Calculated properties

formula & system & method & remark & result \\
\hline
gaseous CoS2⁻ & quintet, anion of: cobalt disulfide & ωB97X-D3(BJ) & a ground state's spin is unsure & vibrational zero-point energy 0.069 eV \\
gaseous InF3(NCMe) & name: (acetonitrile)trifluoroindium & ωB97X-D3(BJ) & - & vibrational zero-point energy 1.428 eV \\
gaseous Rh(EtCp)(CO) & name: carbonyl(ethylcyclopentadienyl)rhodium & ωB97X-D3(BJ) & a ground state's spin is unsure & vibrational zero-point energy 4.046 eV \\
gaseous OsCp2 & name: bis(cyclopentadienyl)osmium & ωB97X-D3(BJ) & - & vibrational zero-point energy 4.664 eV \\
gaseous TeF6⁺ & doublet, cation of: tellurium hexafluoride & ωB97X-D3(BJ) & - & vibrational zero-point energy 0.374 eV; lowest harmonic vibrational wavenumber 96 1/cm; highest vibrational frequency in the harmonic approximation 804 1/cm \\
gaseous NiCp2⁻ & doublet, rearranged, anion of: bis(cyclopentadienyl)nickel & ωB97X-D3(BJ) & - & vibrational zero-point energy 4.472 eV \\
gaseous CCl3O⁻ & singlet, anion of: trichloromethoxy radical & ωB97X-D3(BJ) & - & vibrational zero-point energy 0.291 eV; lowest harmonic vibrational wavenumber 216 1/cm; highest vibrational frequency in the harmonic approximation 1716 1/cm \\
gaseous AsHPh⁻ & singlet, anion of: hydrido(phenyl)arsenic & ωB97X-D3(BJ) & - & vibrational zero-point energy 2.643 eV \\
gaseous GeCl3I⁺ & doublet, cation of: trichloroiodogermane & ωB97X-D3(BJ) & - & vibrational zero-point energy 0.138 eV; lowest harmonic vibrational wavenumber 43 1/cm; highest vibrational frequency in the harmonic approximation 527 1/cm \\
gaseous ZnMe(nBu) & name: butyl(methyl)zinc & ωB97X-D3(BJ) & - & vibrational zero-point energy 4.288 eV \\
gaseous SiH3(tBu) & name: (tert-butyl)silane & ωB97X-D3(BJ) & - & vibrational zero-point energy 4.003 eV \\
gaseous HfCpF3⁺ & doublet, cation of: (cyclopentadienyl)trifluorohafnium & ωB97X-D3(BJ) & - & vibrational zero-point energy 2.393 eV \\